Simulation summary

* a free-standing (001) film of 6 cation layers cut from polar orthorhombic (Pca21) Hf0.5Zr0.5O2, polar axis c, Hf and Zr in alternate planes, with 2 × (O replaced by 2 F) on each face per 26 Å² cell, faces named by its polarization as cut: PBEsol on r2SCAN+rVV10 geometries (remark: not checked against measurements) energy of the crystal that it was cut from relative to the bulk monoclinic (P21/c) phase 55.8 meV per cation
* CH3F/Si(100)-(2×1)-Cl (one Cl bonded to each dimer atom), non-dissociative adsorption, θ = 0.85 nm⁻²: r2SCAN+rVV10 deformation energy of the surface 0.00 eV, deformation energy of the adsorbate 0.00 eV, interaction energy of the deformed adsorbate and surface -0.17 eV, nonlocal dispersion term of the adsorption energy -0.10 eV, zero-point energy change on adsorption 0.02 eV, highest harmonic wavenumber of the adsorbate 3117 cm-1